{"formula": "solid Hg(S2CNMe2)2", "case": "molecular crystal, space group C2/c, 2 formula units per primitive cell", "xc": "rev-vdW-DF2", "remark": "this method missed its lab check on differences between like compounds", "ZPE(gas) − ZPE(crystal) [kJ mol⁻¹]": -3.7}
{"formula": "Au(PCl3)Cl(cr)", "case": "crystalline molecular solid, P21/c symmetry, primitive-cell Z = 4", "xc": "rev-vdW-DF2", "remark": "this method missed its lab check on differences between like compounds", "ZPE(gas) − ZPE(crystal) [kJ mol⁻¹]": -1.7}
{"formula": "solid Fe(C7H4F6P)2", "case": "molecular crystal, space group C2/c, 2 formula units per primitive cell", "xc": "rev-vdW-DF2", "remark": "this method missed its lab check on differences between like compounds", "ZPE(gas) − ZPE(crystal) [kJ mol⁻¹]": -2.3}
{"formula": "the sublimation 2 HgI2(s) → Hg2I4(g)", "case": "layered structure, space group I41/amd, 8 formula units per primitive cell", "xc": "rev-vdW-DF2", "remark": "this method missed its lab check on differences between like compounds", "ZPE(gas) − ZPE(crystal) [kJ mol⁻¹]": -1.3}
{"formula": "sublimation 1/2 Y2(OtBu)2(C5H5)4(s) → YC14H19O(g)", "case": "molecular solid, P21/c, 2 f.u. per primitive cell, assumed isostructural with the erbium analogue", "xc": "rev-vdW-DF2", "remark": "this method missed its lab check on differences between like compounds", "ZPE(gas) − ZPE(crystal) [kJ mol⁻¹]": -7.6}
{"formula": "sublimation Fe2(C4H14NSi2)4(s) → Fe2(C4H14NSi2)4(g) (C4H14NSi2 has SMILES C[SiH](C)[N-][SiH](C)C)", "case": "P-1 molecular crystal with 1 formula unit in the primitive unit cell", "xc": "rev-vdW-DF2", "remark": "this method missed its lab check on differences between like compounds; the crystal's bond lengths may be wrong, to judge by measurements", "ZPE(gas) − ZPE(crystal) [kJ mol⁻¹]": -4.7}
{"formula": "solid Re(Et)O3", "case": "crystalline molecular solid, P21/c symmetry, primitive-cell Z = 4", "xc": "rev-vdW-DF2", "remark": "this method missed its lab check on differences between like compounds", "ZPE(gas) − ZPE(crystal) [kJ mol⁻¹]": -1.9}
{"formula": "solid Rh(C6H8)(C5H4Me) (C6H8 has SMILES C1=CCCC=C1)", "case": "molecular crystal, space group P21/c, 4 formula units per primitive cell, hypothetical packing copied from the Ir analogue", "xc": "rev-vdW-DF2", "remark": "this method missed its lab check on differences between like compounds", "ZPE(gas) − ZPE(crystal) [kJ mol⁻¹]": -4.1}